triclinic In2Si4O11 (space group P-1) / MACE-MPA-0+D3(BJ) (machine-learned potential) / formation energy from the elements -2.4 eV/atom
tetragonal AgZrSi2 (space group P4/nmm) / r2SCAN / crystallographic density Dx 6.233 g/cm3 / average nearest-neighbor distance ⟨dNN⟩ 2.703 angstrom / cell parameter a 3.786 angstrom / lattice parameter c 9.487 angstrom / average distance from the Zr site to its 8 nearest neighbors 2.805 angstrom
CaPtO3 (space group P63mc) / GW (G0W0@r2SCAN) / calculated energy gap 3.9 eV
Sr4Zr3O10 (space group I4/mmm) / HSE06 / calculated energy gap 4.8 eV
Y2Ga2Sn2N (space group I4/mmm) / PBEsol / V/N 21 Å^3/atom
C11H8BrN3O (space group P-1), at 1 GPa / r2SCAN+rVV10 (remark: doubtful) / average electron effective mass 2.81 m₀
Pb2HgSTe2 (space group I4/mmm) / SevenNet-0 (machine-learned potential) / single-crystal elastic constant C44 2.59 GPa / Poisson's ratio (Voigt–Reuss–Hill average) 0.293
hexagonal Al4Pt6CaSr (space group P6/mmm) / PBEsol+SOC (remark: doubtful) / DOS near EF (about ±0.4 eV) 0.282 states/eV per atom
trigonal Cu2Ni3Ru (space group P3m1) / BLYP / net magnetic moment μ 0.2 μB per atom
LaAu6Si2 (space group P4/mmm), +1.6% biaxial strain in the (001) plane, other dimensions held / PBEsol / DOS near EF (about ±0.2 eV) 0.377 states/eV per atom / strain energy 7.559 meV per atom / mean in-plane stress σ∥ (positive = tensile) 3.899 GPa
monoclinic C16F8I2 (space group P21/c), at a pressure of 8 GPa / r2SCAN+D3(BJ) / crystallographic density Dx 3.286 g/cm3 / average nearest-neighbor distance ⟨dNN⟩ 1.369 angstrom / shortest C nearest-neighbour distance 1.213 angstrom / distance from C to its farthest first-shell neighbor 1.405 angstrom / volumetric strain -22.42 %
orthorhombic Cr2Te (space group Cmcm) / PET-OMat-S (machine-learned potential) (remark: doubtful: it relaxed to a cell whose proportions differ from the given one's by over 8%) / formation energy from the elements 0.3 eV/atom
tetragonal Ni4BGe (space group P4/mmm) / PBEsol / formation energy from the elements -0.2 eV/atom
tetragonal MgCu2GeSe4 (space group I-4) / PET-OMAD-S (machine-learned potential) / formation energy from the elements -0.5 eV/atom
hexagonal VSe (vanadium(II) selenide) (space group P63/mmc), ε_biax = -1.2% in the (10-10) plane / HSE06 (remark: not the ground state) / net magnetic moment μ 1.5 μB per atom
φ-AgIn2 (space group I4/mcm) / HSE06 / calculated energy gap 0.0 eV [expt.: band gap 0 eV (C16, a metal, no gap)]